Computed values

C8H10ClN3O in No. 2; r2SCAN+rVV10; nitrogen 2p occupation number per atom 3.4; centre of gravity of the occupied N 2p states with respect to the top of the valence band -5.35 eV; chlorine 3p occupation number per atom 5.7; centre of gravity of the occupied Cl 3p states with respect to the top of the valence band -0.76 eV
BaIrBi2 in Cmcm; r2SCAN+rVV10; barium 5p occupation number per atom 6.0; normalized first moment of the occupied Ba 5p projected density of states about EF -13.94 eV; iridium 5d occupation number per atom 8.3; normalized first moment of the occupied Ir 5d projected density of states about EF -2.43 eV; bismuth 6s occupation number per atom 1.8; normalized first moment of the occupied Bi 6s projected density of states about EF -11.23 eV